* In-Ga-Zn oxide (amorphous, 2:3:1 metal atomic ratio), nearest metal to an H on metal at an O vacancy holding one H (charge -1; with two electrons trapped on metals): LAK ΔSCF on r2SCAN geometries (remark: not checked against measurements; a learned potential made the glass; most sites may ionize in a larger cell; some sites aren't minima in HSE06; some sites include a lasting rearrangement of the glass; most sites are probably less stable than at charge +1) 1σ scatter in ΔEB(Ga 2p) over 21 sites where the atom is Ga 0.32 eV
* InGaZnO4 (amorphous, low density, 4.75 g/cm³), nearest metal to an H on metal at an O vacancy holding one H (charge -1; with two electrons trapped on metals): r2SCAN ΔSCF (remark: not checked against measurements; a learned potential made the glass; most sites may ionize in a larger cell; some sites include a lasting rearrangement of the glass; most sites are probably less stable than at charge +1) 1σ scatter in ΔEB(Ga 2p) over 17 sites where the atom is Ga 0.27 eV
* amorphous Ga2O3, nearest metal to an H on metal at an O vacancy holding one H (charge -1; with two electrons trapped on metals): LAK ΔSCF on r2SCAN geometries (remark: not checked against measurements; a learned potential made the glass; some sites aren't minima in HSE06; some sites include a lasting rearrangement of the glass) 1σ scatter in ΔEB(Ga 2p) over 24 sites where the atom is Ga 0.30 eV
* In-Ga-Zn oxide (amorphous, 2:1:1 metal atomic ratio), metal atom (of those within 4 Å) whose 1s level changes most at an O vacancy (charge +2): r2SCAN ΔSCF (remark: not checked against measurements; a learned potential made the glass; most sites include a lasting rearrangement of the glass) 1σ scatter in ΔEB(Ga 2p) over 5 sites where the atom is Ga 0.44 eV
* amorphous Ga-Zn-O with Ga:Zn = 2:1, metal atom (of those within 4 Å) whose 1s level changes most at interstitial H (charge +1): HSE06 ΔSCF on r2SCAN geometries (remark: not checked against measurements; a learned potential made the glass; some sites include a lasting rearrangement of the glass) 1σ scatter in ΔEB(Ga 2p) over 19 sites where the atom is Ga 0.34 eV, 1σ scatter in ΔEB(Zn 2p) over 13 sites where the atom is Zn 0.34 eV
* In-Ga-Zn oxide (amorphous, 1:3:6 metal atomic ratio), nearest metal to an H on metal at an O vacancy holding one H (charge -1; with two electrons trapped on metals): r2SCAN ΔSCF (remark: not checked against measurements; a learned potential made the glass; most sites may ionize in a larger cell; most sites are probably less stable than at charge +1) 1σ scatter in ΔEB(Ga 2p) over 11 sites where the atom is Ga 0.25 eV